First-principles data

DFT (r2SCAN) gives enargite-type Cu3PS4 (+1.6% biaxial strain in (001), no Poisson relaxation) a mean distance to the nearest neighbour of 2.171 Å, a shortest distance from S to its first shell of neighbours of 2.093 Å and a longest distance from S to its first shell of neighbours of 2.363 Å.

DFT (r2SCAN) predicts that TaVSi4 in Cm (on the lattice of TaNbSi4) has a mean distance to the nearest neighbour of 2.606 Å and a mean distance from the V site to its 11 nearest neighbours of 2.706 Å.

DFT (r2SCAN) gives LaCeIr2Ga6 in No. 38 (+2% biaxial strain in (001), no Poisson relaxation) a mean distance to the nearest neighbour of 2.614 Å, a shortest distance from La to its first shell of neighbours of 3.242 Å and a longest distance from La to its first shell of neighbours of 3.457 Å.

DFT (r2SCAN) predicts that WMoRu4Rh2 in No. 38 (lattice parameters set to WMoRu4Ag2 values) has a mean distance to the nearest neighbour of 2.707 Å and a mean distance from the Rh site to its 12 nearest neighbours of 2.767 Å.

DFT (r2SCAN) predicts that HfPtAg2 in No. 139 (lattice parameters set to HfPtPd2 values) has a mean distance to the nearest neighbour of 2.810 Å and a mean distance from the Ag site to its 12 nearest neighbours of 2.829 Å.

r2SCAN+rVV10 predicts that ZnGeS2 in No. 160 (lattice parameters set to ZnGeSe2 values) has a mean distance to the nearest neighbour of 2.455 Å and a mean distance from the S site to its first shell of neighbours of 2.474 Å.

DFT (r2SCAN) gives rhombohedral BaBiO3 in R-3 (+1.6% uniaxial strain along [0001], other dimensions held) a mean distance to the nearest neighbour of 2.273 Å, a shortest distance from O to its first shell of neighbours of 2.135 Å and a longest distance from O to its first shell of neighbours of 2.307 Å.

DFT (r2SCAN) gives YAgS2 in No. 164 (lattice parameters set to YAgSe2 values) a mean distance to the nearest neighbour of 2.851 Å and a mean distance from the S site to its 6 nearest neighbours of 2.891 Å.